We ran DD-PBE0 on HSE06 geometries on Cu_i–B_Si in low quartz (silica) (charge -1, spin 1/2, about C2 symmetry, nucleus: O with 1 B at 1.51 Å, 1 Si at 1.61 Å and 1 Cu at 2.07 Å, 2.07 Å from the atom with the most spin, mean of 2 alike) (remark: this charge is never the stable one) and found that its ¹⁷O Fermi contact term is -9.70 MHz, its A_dip(¹⁷O) (A∥ = A_iso + 2A_dip) is -1.88 MHz, its ¹⁷O quadrupolar coupling constant C_Q is -5.83 MHz and its ∫(ρ↑ − ρ↓) dV over the atom's Voronoi cell is 0.012 electrons.